Formula & Symmetry & Case & Theory & Result \\
\hline
NbCdI4 & C2/m & - & vdW-DF3-opt1 & near-Fermi-level density of states (DOS, window half-width ≈ 0.2 eV) 0.700 states/eV per atom \\
SnGe$_{5}$ (tin germanide) & P3m1 & at a pressure of 4.5 GPa & r²SCAN & near-Fermi-level density of states (DOS, window half-width ≈ 0.2 eV) 0.022 states/eV per atom \\
intermetallic CaPdAl$_{6}$ & P4/mmm & (001) plane strained biaxially by -0.8% & HSE & near-Fermi-level density of states (DOS, window half-width ≈ 0.2 eV) 0.254 states/eV per atom; strain energy 1.222 meV per atom; avg. in-plane stress (+ = tension) -0.959 GPa \\
intermetallic SrMg$_{2}$Y & P4/mmm & - & HSEsol & near-Fermi-level density of states (DOS, window half-width ≈ 0.2 eV) 0.860 states/eV per atom; mean magnitude of the group velocity on the Fermi surface 3.779 10⁵ m/s \\